First-principles data

According to PBEsol on HSE06 geometries, a Ga-site vacancy complexed with substitutional Sn on the Ga site (VGa–SnGa) in monoclinic Ga2O3 (charge 0, spin 1, on the Ga site with 4 O at a mean 1.84 Å and the Ga site with 4 O at a mean 1.84 Å, about C2h symmetry, nucleus: Ga with 4 O at 1.83 to 1.88 Å, 3.27 Å from the atom with the most spin, mean of 4 alike) (remark: the isotropic part lacks core polarization) has a ⁶⁹Ga isotropic hyperfine coupling of -2.45 MHz and a ⁶⁹Ga anisotropic hyperfine parameter b (A∥ = a + 2b) of 0.19 MHz.
At the r2SCAN on HSE06 geometries level, substitutional Ag on the Ga site (AgGa) in GaN (charge 0, spin 1, about Cs symmetry, nucleus: Ga with 4 N at 1.93 to 1.95 Å, 1.93 Å from the atom with the most spin, mean of 2 alike) (remark: the isotropic part lacks core polarization; in a test radical the isotropic part was over 25% off the all-electron value) shows a ⁶⁹Ga isotropic hyperfine coupling of -36.1 MHz and a ⁶⁹Ga anisotropic hyperfine parameter b (A∥ = a + 2b) of -0.53 MHz.